InSbS$_2$ in R3m, No. 160; r2SCAN50; calculated smallest direct gap 2.285 eV